Computed values

Q: What does r2SCAN+rVV10 give for a vacuum-separated ZrO₂ (001) slab containing 12 cation planes and constructed from the non-centrosymmetric orthorhombic structure (space group Pca2_1) (polar axis c, bare, faces named by its polarization as cut) (remark: not checked against measurements; the film left that phase as it relaxed, and what it became depends on the search; the k-mesh can miss a band edge)?
A: The ionisation energy (polarization's positive face) is 7.60 eV, the ionisation energy (polarization's negative face) is 7.61 eV, the electron affinity (polarization's positive face) is 3.48 eV, the electron affinity (polarization's negative face) is 3.49 eV and the calculated band gap (counting any surface states) is 4.12 eV.

Q: What does HSE06 on r2SCAN+rVV10 geometries give for a vacuum-separated HfO₂ (100) slab containing 6 cation planes and constructed from the nonpolar orthorhombic structure (space group Pbcn) (indexed on a 4.9 × 5.7 × 5.2 Å cell, at -3% biaxial strain, bare) (remark: not checked against measurements; the film left that phase as it relaxed, and what it became depends on the search; the k-mesh can miss a band edge)?
A: The ionisation energy (mean of both faces) is 8.37 eV, the electron affinity (mean of both faces) is 3.13 eV and the calculated band gap (counting any surface states) is 5.24 eV.

Task: estimate the HSE06 on r2SCAN+rVV10 geometries result for a vacuum-separated Hf₀.₅Zr₀.₅O₂ (010) slab containing 6 cation planes and constructed from the non-centrosymmetric orthorhombic structure (space group Pca2_1) (polar axis c, Hf and Zr in alternate planes, at +3% biaxial strain, bare) (remark: not checked against measurements; the k-mesh can miss a band edge).
Answer: ionisation energy (mean of both faces) 8.13 eV, electron affinity (mean of both faces) 3.07 eV and calculated band gap (counting any surface states) 5.06 eV